DFT results

Compound & Symmetry & Method & Result \\
\hline
C$_{28}$H$_{26}$CuN$_{4}$O$_{10}$ & P$\bar{1}$ & r2SCAN+rVV10 & DOS effective mass m$_{d}$* of the conduction band 12 m₀; effective density of states in the conduction band at 300 K 1e+21 cm^-3; gap to the next-higher conduction band in the same spin channel 0.48 eV; spin splitting between the conduction band edges 0.47 eV; hole DOS mass m$_{dh}$ 13 m₀; effective density of states in the valence band at 300 K 1.2e+21 cm^-3 \\
YCuSnTe$_{3}$ (yttrium copper tin telluride) & Pnma & r2SCAN + SOC & VB spin splitting 0.00 meV; valence-band spin-splitting constant 0.00 eV Å; magnitude of the conduction-band spin splitting 0.00 meV; conduction band spin splitting parameter α$_{c}$ 0.00 eV Å \\